Calculated properties

PBEsol on HSE06 geometries run on α-Al2O3 in R-3c, Cd on Al's site, charge +1, spin 1, about C3 symmetry, nucleus: Al with 6 O at 1.85 to 1.98 Å, 1.88 Å from the atom with the most spin, mean of 3 alike (remark: the isotropic part lacks core polarization) finished: isotropic hyperfine parameter a for ²⁷Al = -3.36 MHz, ²⁷Al dipolar hyperfine coupling b (A∥ = a_iso + 2b) = 0.47 MHz
DD-PBE0 on HSE06 geometries run on wurtzite AlN in P63mc, Pd on Al's site, charge -2, spin 1/2, about Cs symmetry, nucleus: Al with 4 N at 1.82 to 1.91 Å, 3.11 Å from the atom with the most spin, mean of 2 alike (remark: the isotropic part lacks core polarization) finished: isotropic hyperfine parameter a for ²⁷Al = 2.24 MHz, ²⁷Al dipolar hyperfine coupling b (A∥ = a_iso + 2b) = -0.59 MHz